Calculated properties

Zn3Sb2 (P-1), (100) surface, 12.7 Å film / DFT-HSE06 / theoretical smallest direct gap 0.935 eV
CaZnAsH(11-20) (#166), 10.2 Å thick / DFT-PBEsol / theoretical smallest direct gap 0.962 eV
CeH2P2O6 (P-3m1), sheet, 2 layers / r2SCAN+D3(BJ) / theoretical smallest direct gap 1.704 eV
PdSeO3 (#12), isolated sheet, 1 ML / HISS / theoretical smallest direct gap 2.987 eV / hole mass (harmonic mean over directions) 1.138 m_e
Cs2Se (Fdd2), (010) surface, 9.6 Å film / PBEsol+D3(BJ) / theoretical smallest direct gap 1.793 eV
Sc3GaAlN5(0 1 0) (#44), 4.4 Å thick / vdW-DF-cx / theoretical smallest direct gap 1.154 eV
CaGaI3(1 1 0) (#12), 6.5 Å thick / DFT-HSE06 / theoretical smallest direct gap 3.935 eV
Pb4GeTe5 (R-3m) / DFT-HSE06 / theoretical smallest direct gap 1.027 eV
Sr4O3F2 (#12) / DFT-HSE06 / theoretical smallest direct gap 4.782 eV
In2TeS4 (#87) / DFT-r2SCAN / theoretical smallest direct gap 2.089 eV
BaNCOI(0 0 1) (#62), 11.8 Å thick / DFT-PBEsol / theoretical smallest direct gap 4.083 eV
InCu3O2 (Cmce), (010) surface, 11.0 Å film / HISS / theoretical smallest direct gap 1.135 eV
In4AlN5(0 1 0) (#8), 3.4 Å thick / r2SCAN+D3(BJ) (remark: doubtful: the cells may differ in a second way, such as a distortion that only some of them made, so their differences needn't come from the stated change) / theoretical smallest direct gap 1.260 eV
Cs2PdS2 (#36) / DFT-r2SCAN / theoretical smallest direct gap 1.594 eV
Pb2Cd2SnSe5 (#166) / DFT-HSE06 / theoretical smallest direct gap 0.929 eV
BaHOBr(0 1 0) (#62), 6.5 Å thick / DFT (LDA) / theoretical smallest direct gap 4.032 eV
LiBaP (#194) / vdW-DF3-opt2 / theoretical smallest direct gap 0.913 eV
YTlSeTe (P-6m2), (11-20) surface, 10.5 Å film / DFT-r2SCAN / theoretical smallest direct gap 1.673 eV
ScSe2 (#2), isolated sheet, thickness of 3 layers / HISS+SOC / theoretical smallest direct gap 2.982 eV / hole mass (harmonic mean over directions) 1.238 m_e
Ba2CaUO6 (#14) / DFT-PBEsol / theoretical smallest direct gap 2.267 eV
Cd4ZnSe2Te3 (R3m), (11-20) surface, 4.4 Å film / DFT-HSE06 / theoretical smallest direct gap 2.808 eV
wolframite-type ScTaO4(1 1 0) (#13), 11.0 Å thick / DFT-HSE06 / theoretical smallest direct gap 4.912 eV
Cu2HgIn2S5(0 1 0) (#8), 7.9 Å thick / HISS / theoretical smallest direct gap 1.896 eV
RbC (Pnma), (010) surface, 11.7 Å film / HISS+SOC / theoretical smallest direct gap 3.653 eV